DFT results

With r2SCAN+SOC, we obtain for NaCd4As3 (space group R-3m) an electronic DOS in a window of about ±0.4 eV centered on the Fermi energy of 0.051 states/eV per atom.

Calculations on Zn on the Nb site in Nb3Au (space group Pm-3n) (1/24 substitution) with SevenNet-l3i5 (machine-learned potential) yield an energy of substitution of 0.31 eV.

With HSE06 hybrid DFT, we obtain for the (110) facet of La3AgO6 (space group P2/m) (film 12.7 angstroms in thickness) an EA of 3.87 eV.

Calculations on the (10-10) facet of ZrCrGe (space group P-62m) (film 17.5 angstroms in thickness) with r2SCAN meta-GGA (remark: doubtful) yield an electron work function of 3.77 eV.

Calculations on a (110) film of Ba2Zn (about 12 Å thick) with r2SCAN meta-GGA yield a calculated E_gap of 0.00 eV.

With r2SCAN+D3(BJ)-ATM, we obtain for the (100) facet of K3OBr (space group P4/mbm) (film 14.5 angstroms in thickness) an ionization potential of 1.50 eV.

Calculations on a neutral Ga-on-Se antisite (site 3 of 3) in In3GaTeSe3 (space group Pmn21) (periodic cell with 32 atoms) with rVV10 (remark: doubtful: the moment doesn't fit the electron count, so bands are partly filled on this k-mesh) yield a net magnetic moment of the simulation cell (spin only) of 0.556 Bohr magnetons and a largest on-site spin moment of 0.102 Bohr magnetons.

Calculations on Mn on the Cu site in YCuBC (space group P4/nmm) (1/8 substitution) with r2SCAN meta-GGA yield an energy of substitution of 0.37 eV.

With PET-OMAD-S (machine-learned potential), we obtain for a neutral vacant Sn site (site 2 of 3) in MgLa2Sn8 (space group P4/mmm) (33-atom supercell, referenced to the pure elements) an energy of formation of 0.57 eV.

Calculations on As on the Si site in AlB2-type yttrium disilicide (doped with 12.5% arsenic) with DFT (PBEsol) yield an electronic DOS in a window of about ±0.4 eV centered on the Fermi energy of 0.504 states/eV per atom.

With r2SCAN-L, we obtain for HfTa3C2 (space group P-3m1) an electronic DOS in a window of about ±0.4 eV centered on the Fermi energy of 0.494 states/eV per atom.

With DFT (PBEsol), we obtain for a (11-20)-oriented film of HgGeS (ca. 9 Å thick, outermost germanium exchanged for tin) a calculated smallest valence-to-conduction band gap at the same k-point of 0.958 eV.

With DFT (PBEsol), we obtain for MnPdGa2 (space group P4/mmm) a bulk elastic modulus of 156 GPa.

With r2SCAN+rVV10, we obtain for BaPd2GeAs (space group I4/mmm) an enthalpy of formation of -0.80 eV atom⁻¹.

Calculations on the (110) facet of RuPtP (space group F-43m) (film 3.9 angstroms in thickness) with HSE06 hybrid DFT yield an electronic DOS in a window of about ±0.2 eV centered on the Fermi energy of 0.709 states/eV per atom.

Calculations on the (110) surface of Ru3RhAl4 (space group P4/mmm) (10.5 Å film) with r2SCAN meta-GGA yield a surface energy per unit area of 2.44 J/m2.